Within r2SCAN with independent particles and r2SCANh's gap, at long wavelengths, monoclinic Zr3TiMo8O32 (No. 5) (gap: own, wavelength: 589, thickness: 500) is found to have an independent-particle refractive index in the long-wavelength limit of 2.25 and an independent-particle birefringence Δn in the long-wavelength limit of 0.185. Within r2SCAN with independent particles and HSE06's gap, at long wavelengths, rhombohedral Y2CS (No. 166) (gap: HSE06, wavelength: 589, thickness: 500) is found to have an independent-particle refractive index in the long-wavelength limit of 3.55 and an independent-particle birefringence Δn in the long-wavelength limit of 0.299. Within r2SCAN+rVV10 with independent particles and HSE06's gap, at long wavelengths, β-GaS (P63/mmc) (gap: HSE06, wavelength: 589, thickness: 500) is found to have an independent-particle refractive index in the long-wavelength limit of 2.49 and an independent-particle birefringence Δn in the long-wavelength limit of 0.048. When it is measured, the refractive index is 2.715 (at 633 nm). Within r2SCAN+U with independent particles and HSE06's gap, at long wavelengths, ilmenite-type manganese titanate (gap: HSE06, wavelength: 589, thickness: 500) is found to have an independent-particle refractive index in the long-wavelength limit of 2.25 and an independent-particle birefringence Δn in the long-wavelength limit of 0.115. When it is measured, the refractive index is 2.481 (pyrophanite, single crystal, at 589 nm, in the basal plane, natural mineral) and the size of the birefringence is 0.27 (pyrophanite, at 589 nm).